Q: What does rev-vdW-DF2 give for CH3O* on Al-terminated Ni2Al3(10-11)?
A: The shortest bond from adsorbate O to surface Al is 1.93 Å, the longest C-H bond length within the adsorbate is 1.11 Å and the C-O bond length within the adsorbate is 1.44 Å.